Simulation summary

| Crystal | Space group | Case | Method | Remark | Result |
|---|---|---|---|---|---|
| the reactant complex of the gas-phase ligand exchange IrF6 + Si2H6 → IrHF5 + SiH3SiH2F | - | quartet | r2SCAN-D4//ωB97X-D3(BJ) | not checked against measurements; strong spin-orbit coupling is left out | ΔH_298 with respect to the isolated reactants -18.3 kJ mol⁻¹ |
| amorphous SiO$_2$ with 4.1×10¹⁴ OH/cm² | - | reaction O-[C3H9Si]* + WCl5 → O-WCl4* + [C3H9Si]Cl at a full inhibitor layer of (dimethylamino)trimethylsilane (bound by SiMe3(NMe2) + H* → SiC3H9* + C2H7N; 2.8 per nm²), less one molecule per cell,, 1.45 nm² cell, gas at 10 Pa | transition-state theory on r2SCAN+rVV10 | not checked against measurements; an unconfirmed saddle; one patch of a glass that a learned potential made; the slab has a lower form; with estimated vibrations | log10 A (s⁻¹), reaction from the adsorbed state, 400 °C 13.2; log10 k$_{fwd}$ (k$_{fwd}$ in s⁻¹, adsorbed reactant) at 400 °C -0.4 |
| MoI$_3$ adsorbate on a Mo/Si-terminated (110) slab of tetragonal MoSi$_2$ | - | - | optB88-vdW//rev-vdW-DF2 | the same calculation in rev-vdW-DF2 missed its lab check on binding energies | ΔG$_{ads}$ (harmonic approximation, 200 °C, 10 Pa) -4.16 eV; ΔG$_{ads}$ (harmonic approximation, 300 °C, 10 Pa) -3.86 eV; ΔG$_{ads}$ (harmonic approximation, 400 °C, 10 Pa) -3.56 eV |
| Re(0001) with a terrace Cl density of 5.7 per nm² | - | etch step *ReCl4 + *Cl → ReCl5(g) (the Re is an adatom, and takes Cl from the terrace), 1.05 nm² cell | r2SCAN+rVV10 | not checked against measurements; a structure isn't fully relaxed; the open-shell product is less sure | energy to desorb the gaseous product 4.33 eV; energy to desorb the gaseous product from its lowest-energy adsorbed form found 4.63 eV |
| bare W(110) | - | one impact of a neutral 35 eV Ar atom, incident along the normal, aimed at a point 0.1 Å from the highest W atom, on a line that passes 0.10 Å from W at the top and 1.48 Å from W 2.1 Å below the top, slab at 0 K | r2SCAN molecular dynamics | not checked against measurements; one trajectory, not a mean | number of substrate bonds left broken 0.00 |
| the aqueous cleavage of the Si-N bond of Si(CH3)2(NH2)-NHSiH3 (a cluster model of SiCN) by acid hydrolysis with H3O⁺ | - | 3 further explicit waters, etchant at 1 mol/L, associative path | ωB97M-V/C-PCM//B3LYP-D4 | this method missed its lab check; the change with temperature is unreliable; ωB97M-V's Si-N barriers are far below those from measured etch rates | lg(k/s⁻¹) per bond from Eyring theory at 80 °C and c(etchant) = 1 mol/L 4.4; lg(k/s⁻¹) per bond from Eyring theory at 160 °C and c(etchant) = 1 mol/L 5.5 |
| Bi-site O in free-standing BiOCl single layer | - | - | rev-vdW-DF2 | such values missed their lab check | acceptor ionization energy (0/-) 0.64 eV; E$_{CBM}$ - E(0/-) 2.11 eV; ε(0/-1) − E$_{vac}$ -7.02 eV; E(-/2-) - E$_{VBM}$ 1.64 eV; E$_{CBM}$ - E(-/2-) 1.11 eV; ε(-1/-2) − E$_{vac}$ -6.02 eV |
| gaseous Zr(NMe2)3 | - | name: tris(dimethylamido)zirconium | ωB97M-V//ωB97X-D3(BJ) | - | contribution of zirconium 4d atomic orbitals to the molecular orbital that loses an electron on vertical ionization 63 %; contribution of zirconium 5s atomic orbitals to the molecular orbital that loses an electron on vertical ionization 30 %; hole-orbital RMS radius (vertical ionisation) 1.8 Å |
| the reaction SiF3CH3* → SiF2CH3* + F* on Ru(0001) | - | - | rev-vdW-DF2 | not checked against measurements | reaction energy relative to isolated adsorbed species, without coadsorbate interactions 0.25 eV |
| rutile F$_2$Mg | No. 136 | Al substituting for Mg (AlMg) | r²SCAN | - | N$_{unpaired}$ (q = +1) 0.0; N$_{unpaired}$ (q = 0) 1 |
| aqueous cleavage of the Si-O bond of Si(OH)3-OCH3 (a cluster model of deposited SiO2) by HF2⁻ | - | 3 further explicit waters, etchant at 1 mol/L, associative path | PBE0-D3(BJ)/SMD//B3LYP-D4 | this method missed its lab check | Gibbs energy change ΔG for forming the prereaction complex from the separated reactants at 25 °C 2.8 kJ mol⁻¹; G(TS1) − G(separated reactants) for Si–F bond formation with H transfer at 25 °C 46.4 kJ mol⁻¹; Gibbs energy change from the separated reactants to the first intermediate (adduct) at 25 °C 28.2 kJ mol⁻¹; Gibbs free energy of the second transition state (H transfer) relative to the separated reactants at 25 °C 52.4 kJ mol⁻¹; Gibbs free energy change from the separated reactants to the second intermediate, an adduct, at 25 °C 23.5 kJ mol⁻¹; free energy at 25 °C of the third activated complex (cleavage of the Si-O bond) with the separated reactants taken as zero 25.6 kJ mol⁻¹ |
| the aqueous cleavage of the In-O bond of [In(OH)3-OSi(OH)3]⁻ (a cluster model of a silicate of In) by acid hydrolysis with H3O⁺ | - | 3 further explicit waters, etchant at 1 mol/L, hydrolysis | ωB97M-V/C-PCM//B3LYP-D4 | this method missed its lab check; the change with temperature is unreliable; the metal has fewer neighbors than in many solids, so may react far more easily than its film; the metal may hold too few waters; ωB97M-V's barriers on metals are below measured ones; forms with a further bridge, which can be much lower, were left out | lg(k/s⁻¹) per bond from Eyring theory at 80 °C and c(etchant) = 1 mol/L 5.7; lg(k/s⁻¹) per bond from Eyring theory at 160 °C and c(etchant) = 1 mol/L 6.9 |
| CHOH_ads → CH_ads + OH_ads on Mo$_2$N(001) (β phase, Mo/N surface termination) | - | - | r2SCAN+rVV10//rev-vdW-DF2 | the same calculation in rev-vdW-DF2 missed its lab check; the program warned about an electronic state; the saddle has no imaginary mode on a rigid slab | E$_{TS}$ − E$_{IS}$, with the adsorbed reactant as initial state 0.22 eV |
| gas-phase dissociative electron attachment e⁻ + AcOMe → CH3CO + OCH3⁻ | - | parent molecule: methyl acetate | PBE0-D3(BJ)//ωB97X-D3(BJ) | not checked against measurements | thermochemical onset at 0 K 2.73 eV |
| monoclinic Al$_8$Mo$_3$ | No. 12 | Mo self-interstitial (Mo$_{\mathrm{i}}$), cell with β = 101° | r²SCAN | not checked against measurements; its lowest form is Mo on Al's site plus Al interstitial | effective defect formation energy in the stoichiometric compound at 300 °C 5.67 eV; E$_b$ (isolated defects minus complex) for Mo on Al's site and Al interstitial 0.28 eV |
| SiH$_3$OCH(CH$_2$N(CH$_3$)$_2$)(CH$_3$) adsorbate on Ni–Si-terminated NiSi(111) | - | - | rev-vdW-DF2 | some starts fell apart, so it may be short-lived | ΔE$_{ZPE}$,ads 0.04 eV; sum of net atomic Bader charges over the adsorbate -0.04 e; ΔWF on adsorption, 1.16 nm² per adsorbate -1.49 eV; highest unscaled harmonic adsorbate frequency ω$_{max}$ 3037 cm⁻¹ |
| amorphous oxide of In and Ga in the atomic ratio 1:5 | - | O atom (bonded to 3 Ga at 1.85 to 1.87 Å), defect-free, quenched sample 2 | r²SCAN | such values missed their lab check; a learned potential made the glass | ¹⁷O quadrupole coupling C_Q (eQV_zz/h) 4.97 MHz; η$_Q$ 0.06 |
| diamond cubic Si | Fd-3m | Sn on Si's site next to a vacancy of Si, charge +1, spin 1/2, about C2h symmetry, nucleus: Si with 4 Si at 2.35 to 2.36 Å, 3.89 Å from the atom with the most spin, mean of 4 alike | HSE | sensitive to the k-mesh | net spin within the atom's Voronoi cell 0.020 electrons; PAW-sphere s spin population of the atom 0.001 electrons; local p-channel spin population (PAW-sphere projection) 0.009 electrons; N$_d$↑ − N$_d$↓ in the atom's PAW sphere 0.001 electrons |
| amorphous oxide with a metal composition of In:Ga:Zn = 2:3:1 | - | H atom (neighbours Ga at 1.78 Å (which has 5 O), In at 1.99 Å (5 O); nearest O at 2.46 and 2.48 Å) at interstitial H (charge -1; as H on metal; nearest metals Ga at 1.8 Å, In at 2.0 Å, Ga at 2.8 Å, Ga at 3.0 Å and Ga at 3.2 Å) | LAK on r2SCAN geometries | such values missed their lab check, which had only other elements; a learned potential made the glass; usually not the lowest form at this charge | quadrupolar coupling C_Q(²H) 0.032 MHz; η$_Q$ 0.68 |
| cadmium-doped HfO$_2$ in the polar Pca2_1 phase, Cd on 3.12% of cation sites with compensating V_O on 1.56% of O sites | - | stress-free, one quasi-random Hf31CdO63 cell | r2SCAN+rVV10 | - | ECN of Cd 5.7; mean Cd bond length 2.272 Å; ECN of Hf 6.7; mean Hf bond length 2.128 Å; ECN of O 3.4; mean O bond length 2.129 Å |
| hexagonal Co | No. 194 | cleavage fracture on a (0001) plane decorated with Sc_Co substitutional defects, 4.78 Sc per nm² or 1 per 4 primitive cells of the plane, neutral cell, cut between atomic planes 1.98 Å apart | GGA-PBEsol | - | maximum local magnetic moment at a rigid opening of 2.2 Å 1.81 μB; max. atomic magnetic moment (rigid cleavage, fully separated) 1.80 μB |
| gaseous B(SiCl3)Cl2 | - | name: dichloro(trichlorosilyl)borane | ωB97M-V//ωB97X-D3(BJ) | not checked against measurements | IP_vert 10.71 eV; adiabatic ionization energy 9.92 eV; vertical electron affinity 1.00 eV; adiabatic electron affinity (EA_a) 1.55 eV; vertical detachment energy (VDE) of the anion 2.01 eV |
| gas-phase dissociative electron attachment e⁻ + (SiMe2OMe)2O → CH3OSi(CH3)OSi(CH3)2OCH3⁻ + CH3 | - | parent molecule: 1,3-dimethoxytetramethyldisiloxane | B2GP-PLYP-D3(BJ)//ωB97X-D3(BJ) | not checked against measurements | thermochemical onset at 0 K 2.80 eV |
| m-HfO$_2$ | - | Rh interstitial defect (Rh$_{\mathrm{i}}$), net spin 0 μB at charge +1 and 1 μB at charge 0 | HSE | one charge is never the lowest (negative U); a lower electronic state was found; the host also self-traps holes; such energies were too low in their lab check | E$_{em}$ for hole capture at q = 0 (vertical, if radiative) 2.80 eV |